crystal & space group & system & theory & remark & distance from the N defect atom to the nearest Cu site of the perfect lattice [Å] \\
\hline
CuAl & C2/m & N at a vacancy of Cu near Cu on Al's site, replacing a single Al atom at Wyckoff position 2d, unit cell with β = 125° & r2SCAN & probably only metastable against splitting into two defects & 1.38 \\